DFT results

| crystal | system | method | remark | NQCC C_Q for ¹⁷O [MHz] |
|---|---|---|---|---|
| low-density amorphous InGaZnO4 (5.24 g/cm³) | O atom (bonded to 1 In, 1 Ga and 1 Zn; 2.31 Å from the defect) at an O vacancy (charge +2; the missing O was bonded to 2 Ga and 2 Zn; nearest metals Zn at 1.8 Å, Zn at 2.5 Å, Ga at 2.5 Å, Ga at 2.6 Å and Zn at 3.5 Å) | HSE06 on r²SCAN geometries | such values missed their lab check; a learned potential made the glass; includes a lasting rearrangement of the glass | 6.28 |